DFT results

r²SCAN predicts that a neutral calcium vacancy defect in CaMg6La [P-6m2] (48-atom cell, from the pure elements) has an energy of formation of 1.4 eV.

HISS+SOC gives Ti3TaNb2GeSi2 [Amm2] a V/N of 16 Å³ per atom.

GGA-PBEsol predicts that a zinc substitutional on platinum (next to 6 Pt and 6 Rh) in Rh3Pt5 [I4/mmm] (1 in 20) has a DOS near E_F (about ±0.4 eV) of 1.466 states/eV per atom.

r²SCAN predicts that Zn2GeSi2O8 [C2/m] has an E_f of -2.2 eV per atom.

SevenNet-l3i5 (machine-learned potential) predicts that the (001) face of Ca2SiO4 (calcium orthosilicate) [C2/c] (8.9 Å film) has an E_surf of 0.7 J m-2.

HSE predicts that a neutral titanium vacancy defect (site 1 of 2) in Ti2AlN [R3m] (28-atom cell, from the pure elements) (remark: doubtful: it includes the strain energy of another functional's geometry) has an energy of formation of 3.7 eV.

LAK predicts that Be2Hf [Cmmm] has a DOS near E_F (about ±0.4 eV) of 0.489 states/eV per atom.

HSE gives the (11-20) surface of Ga4N3P [R3m] (6.7 Å film) an ionisation energy of 5.6 eV.